CsBePaSe4 (space group No. 11) by r2SCAN+rVV10 => Vzz(Cs) 5.47 ×10²¹ V/m², η of the EFG at Cs 0.80, Cs quadrupolar coupling magnitude 0.454 MHz, Cs NQR frequency ν_NQR (highest line) 0.091 MHz, Vzz(Be) 0.127 ×10²¹ V/m², η of the EFG at Be 0.76
ErOs2Si2 (space group No. 139) by r2SCAN meta-GGA => Vzz(Si) 1.36 ×10²¹ V/m², η of the EFG at Si 0.00
TiVN2 (space group P4/mmm) by r2SCAN meta-GGA => Vzz(Ti) 0.56 ×10²¹ V/m², η of the EFG at Ti 0.44, Ti quadrupolar coupling magnitude 3.33 MHz, Ti NQR frequency ν_NQR (highest line) 0.699 MHz, Vzz(V) 0.67 ×10²¹ V/m², η of the EFG at V 0.99
YMnNiC2 (space group No. 119) by r2SCAN meta-GGA => Vzz(Y) -5.46 ×10²¹ V/m², η of the EFG at Y 0.00, Vzz(Mn) 1.58 ×10²¹ V/m², η of the EFG at Mn 0.00, Mn quadrupolar coupling magnitude 12.6 MHz, Mn NQR frequency ν_NQR (highest line) 3.78 MHz
AgZnAl2 (space group No. 99) by r2SCAN meta-GGA => Vzz(Ag) 0.45 ×10²¹ V/m², η of the EFG at Ag 0.00, Vzz(Zn) -1.34 ×10²¹ V/m², η of the EFG at Zn 0.00, Zn quadrupolar coupling magnitude 3.94 MHz, Zn NQR frequency ν_NQR (highest line) 1.18 MHz
K2UTe3O12 (space group No. 166) by r2SCAN meta-GGA => Vzz(K) 0.15 ×10²¹ V/m², η of the EFG at K 0.00, K quadrupolar coupling magnitude 0.223 MHz, K NQR frequency ν_NQR (highest line) 0.112 MHz, Vzz(Te) -11.2 ×10²¹ V/m², η of the EFG at Te 0.44
K2BaCeF8 (space group I-4m2) by r2SCAN meta-GGA => Vzz(Ba) -4.44 ×10²¹ V/m², η of the EFG at Ba 0.00, Ba quadrupolar coupling magnitude 25.4 MHz, Ba NQR frequency ν_NQR (highest line) 12.7 MHz, Vzz(Ce) -0.29 ×10²¹ V/m², η of the EFG at Ce 0.00
Sr2GeO4 (space group P21/m) by r2SCAN meta-GGA => Vzz(Ge) 2.21 ×10²¹ V/m², η of the EFG at Ge 0.87, Ge quadrupolar coupling magnitude 10.5 MHz, Ge NQR frequency ν_NQR (highest line) 1.63 MHz